Simulation summary

Compound	Functional	Minimum atom–atom distance between film and substrate [Å]
P41212 Ti5Si4(100) on P63/mmc NiSb(0001)	r²SCAN+rVV10	2.24